DFT results

With LDA, we obtain for CuInSn2 in P4/mmm, #123 a lowest zone-center optical phonon frequency (negative if imaginary) of -54.59 cm⁻¹.
Calculations on InGa2P2As in I-4m2 with GGA-PBEsol yield a lowest zone-center optical phonon frequency (negative if imaginary) of 69.49 cm⁻¹.
Calculations on La2CoSn in R3m with GGA-PBEsol yield a lowest zone-center optical phonon frequency (negative if imaginary) of 80.64 cm⁻¹.
With GAM, we obtain for Be2CdSe4Zn in P3m1, #156 a lowest zone-center optical phonon frequency (negative if imaginary) of 36.69 cm⁻¹.